Computed values

Crystal & System & Theory & Remark & Result \\
\hline
Ti at the Σ3 (112)[1-10] symmetric tilt grain boundary in fcc Al & substituting for Al, 5.12 solute atoms per nm² & r²SCAN + Landauer transport & this method missed its lab check on pure metals' clean boundaries; the solute changed the boundary's structure; may not be converged & RA_doped − RA_clean 0.573 fΩ m²; resistance–area product (RA) 0.911 fΩ m²; electron reflection coefficient R (mean) 56.3 %; G/A (Landauer) 0.6178 ×10¹⁵ S/m² \\
an isolated pair of neutral V and Mn atoms & lowest electronic state found, positive if the Mn end is positive & scalar-relativistic r²SCAN & - & dipole moment at a separation of 0.5 Å -0.84 D; dipole moment at a separation of 0.6 Å 0.87 D; dipole moment at a separation of 0.7 Å -0.51 D; dipole moment at a separation of 0.8 Å -1.07 D; dipole moment at a separation of 0.9 Å -1.24 D; dipole moment at a separation of 1 Å -1.22 D \\
gas-phase reaction CaMe2 → CaMe + Me & - & a collision-limit estimate on ωB97M-V//PBE0-D3(BJ) & not checked against measurements & log10 of an upper bound on the high-pressure rate constant in s⁻¹ at 200 °C -8.1; log10 of an upper bound on the high-pressure rate constant in s⁻¹ at 300 °C -3.8; log10 of an upper bound on the high-pressure rate constant in s⁻¹ at 400 °C -0.8 \\
vapor-phase conversion of Ru(CH$_2$CHCHCH$_2$)(CO)$_2$ into Ru(CH$_2$CHCHCH$_2$)(SiH$_2$Cl)Cl(CO)$_2$ via SiH$_2$Cl$_2$ oxidative addition & - & PBE0-D3(BJ)//ωB97X-D3(BJ) & the same calculation in ωB97M-V missed its lab check on activation energies & ΔH‡(298 K) relative to separated reactants on the singlet surface -16.9 kJ mol⁻¹ \\